Simulation summary

Task: estimate the HSE result for Sc5HfAg4 (P4/mmm).
Answer: calculated electronic band gap 0.00 eV

Q: What does BLYP give for hexagonal HfPdSb (P-62m) (+1% biaxial strain in the (0001) plane)?
A: The calculated electronic band gap is 0.00 eV.